Simulation summary

Si0.5Ge0.5(100)-(2×1), with one Cl on each dimer atom versus amorphous SiO2 with 4.1 OH per nm², initial uptake of GeH4 with no inhibitor, p_precursor = 10 Pa
functional: transition-state theory on optB88-vdW//r2SCAN+rVV10 (no better than guessing on published processes)
remark: r2SCAN+rVV10 missed its lab check on sticking probabilities; first steps on ideal surfaces, not a film's selectivity; one patch of a glass that a learned potential made; the limits are for a further step that takes 1 s or no time; the reference surface relaxed to a lower form; the slab has a lower form; this approach missed its lab check on selectivity
lower limit of log10 of the uptake-rate selectivity for Cl-terminated SiGe over SiO₂ at 400 °C: -6.5
lower limit of log10 of the uptake-rate selectivity for Cl-terminated SiGe over SiO₂ at 500 °C: -7.4
lower limit of log10 of the uptake-rate selectivity for Cl-terminated SiGe over SiO₂ at 600 °C: -8.2
upper limit at 400 °C of the common logarithm of the rate of uptake on SiGe with Cl termination normalised to that on SiO₂: 1.3
upper limit at 500 °C of the common logarithm of the rate of uptake on SiGe with Cl termination normalised to that on SiO₂: 1.2
upper limit at 600 °C of the common logarithm of the rate of uptake on SiGe with Cl termination normalised to that on SiO₂: 1.2